First-principles data

Q: What does r2SCAN+rVV10 give for a single Y atom adsorbed on Pt(100)?
A: The closest Pt separation at the diffusion saddle point (lowest-barrier hop) is 2.50 Å, the saddle-point height over the outermost atom of the clean surface, lowest-energy hopping path is 2.00 Å, the Bader charge at the transition state of the lowest-barrier hop is 1.68 e and the absolute Hirshfeld spin moment of the adatom at the saddle point of the easiest hop is 0.00 μB.